First-principles data

Compound & System & Functional & Remark & Result \\
\hline
germanium segregated at the Mo(110)∥TiN(001) coincidence interface & one solute atom per 0.84 nm², matched at 12:10 surface cells, rotated by 26.2°, TiN strained by -1.9% and -4.1% & RPBE & not checked against measurements; an idealized interface, with no sites tried inside the TiN & ΔE_seg for the most stable segregation site, bulk Mo substitutional reference (negative = attractive) -1.00 eV \\
Pt at the Σ19 (116)[1-10] symmetric tilt grain boundary in bcc Mo & substituting for Mo 0.9 Å from the boundary plane, one solute atom per 0.61 nm² & r2SCAN meta-GGA & this method missed its lab check & E_seg relative to a substitutional site in bulk Mo (negative if bound) -1.27 eV \\